r²SCAN+rVV10 run on bare AlN(10-10), surface Al atom (bonded to 3 N, and to C of the adsorbate; level with the adsorbate-free surface's top heavy atom) beside intact adsorbed AlMe2Cl, coverage 1.08 per nm² (remark: at best metastable, as a reacted form is lower) finished: shortest bond length Al-N = 1.86 Å, longest bond length Al-N = 1.89 Å, bond length Al-C (to the adsorbate) = 2.09 Å